With HSE06, we obtain for Cu2GeS2Te2Zn (C2) (under biaxial strain of -1.2% in the (001) plane) a cell length a of 12.46 Å, a b lattice parameter of 5.604 Å, a unit-cell parameter c of 5.724 Å, a crystal density of 5.378 g/cm3, a ⟨dNN⟩ of 2.368 Å and a minimum distance from Cu to its nearest neighbors of 2.300 Å.
Calculations on strontium magnesium tin nitride (SrMg3SnN4) (Cm) with LAK yield a conduction-band effective mass of 0.23 m_0.
Calculations on titanium tin sulfide (Ti4SnS10) (C2/m) with B3LYP yield a calculated electronic band gap of 1.33 eV.
With HSE06, we obtain for silver molybdenum bromide (Ag2MoBr6) (R-3) (-0.5% [11-20] uniaxial strain) a largest on-site spin moment of 1.854 μB.
With vdW-DF3-opt2, we obtain for C3H20N4O10 (Fmm2) (pressure: 1 GPa) (remark: doubtful) a harmonic mean of the directional hole effective masses of 5.729 m_0.
Calculations on B2PbSnTi4 (P2/m) with HSE06 (remark: without LO-TO splitting) yield a highest phonon wavenumber at q = 0 (without LO–TO splitting) of 666 cm⁻¹.
With HSE06, we obtain for manganese hafnium zirconium sulfide (Mn2HfZr2S8) (C2/m) a largest on-site spin moment of 4.400 μB.
Calculations on Pd2Si (P-62m) (-3% biaxial strain in the (11-20) plane) with r²SCAN+SOC yield a calculated electronic band gap of 0.00 eV. Measurements on unstrained Pd2Si (P-62m) find a band gap of 0 eV (a metal, no gap).
Calculations on the Ru-Mn-Al compound RuMn2Al3 (P4/mmm) with PBEsol+DMFT yield a maximum PM-phase persistent d-shell moment of 2.247 μB and a maximum instantaneous local moment of a d shell of 2.744 μB.
Calculations on Cl2Li5PS4 (Amm2) (-3% [010] uniaxial strain) with PBEsol yield a harmonic mean of the directional hole effective masses of 1.136 m_0, an elastic strain energy of 2.249 meV per atom and a uniaxial stress (tension positive) of -1.218 GPa.
With r2SCAN, we obtain for As4Ca3N2Sr3 (P-62m) a volume per atom of 24.7 Å3/atom.
With r²SCAN+D3(BJ), we obtain for C8H7ClO2Ru (P-1) (under biaxial strain of +1% in the (001) plane) (remark: doubtful) a conduction-band effective mass of 3.27 m_0.